First-principles data

Calculations on trigonal indium selenoiodide (InSeI) (space group P3m1) (on the lattice of InSeBr) with rev-vdW-DF2 yield a hole mass (harmonic mean over directions) of 0.534 m_e. With PBEsol, we obtain for monoclinic ZnNbVO6 (space group Cm) (+2% uniaxial strain along [100]) a hole mass (harmonic mean over directions) of 1.663 m_e, an energy relative to the unstrained cell of 1.776 meV/atom and a uniaxial stress, positive in tension of 2.548 GPa. Calculations on orthorhombic BiMoN3 (space group Ama2) (+2% uniaxial strain along [100], other dimensions held) with SCAN yield a hole mass (harmonic mean over directions) of 0.473 m_e. Calculations on trigonal Ba3MgTa2Se9 (space group P-3m1) with r2SCAN (remark: doubtful: the gap is so narrow that the bands may be inverted) yield a hole mass (harmonic mean over directions) of 0.472 m_e. Calculations on As2S2Se (space group R-3m) (+0.75% biaxial strain in the (0001) plane) with r²SCAN+D3(BJ) yield a hole mass (harmonic mean over directions) of 0.453 m_e, an energy relative to the unstrained cell of 1.039 meV/atom and a mean in-plane stress, positive in tension of 1.078 GPa. With PBEsol, we obtain for rhombohedral BaLi4P2 (space group R-3m) a hole mass (harmonic mean over directions) of 0.460 m_e. With TM, we obtain for tetragonal RbMgLiTe2 (space group I-4m2) a hole mass (harmonic mean over directions) of 0.791 m_e. Calculations on rhombohedral SrBi2PbO6 (space group R3) with LDA+U yield a hole mass (harmonic mean over directions) of 4.849 m_e.